{"compound": "wurtzite AlN", "space_group": "P63mc", "system": "Hf on Al's site next to interstitial H, charge +1, spin 1/2, about Cs symmetry, nucleus: N with 3 Al at 1.90 to 1.92 Å and 1 Hf at 2.06 Å, 2.19 Å from the atom with the most spin", "method": "HSE06", "remark": "this charge is never the stable one", "isotropic ¹⁴N hyperfine coupling a [MHz]": 6.67, "axial ¹⁴N hyperfine coupling b (A∥ = a + 2b) [MHz]": 3.05, "quadrupole coupling eQVzz/h of ¹⁴N [MHz]": -0.79, "field-gradient asymmetry η": 0.09, "net spin on the atom (in its Voronoi cell) [electrons]": 0.052, "net s spin on the atom (in its PAW sphere) [electrons]": 0.003}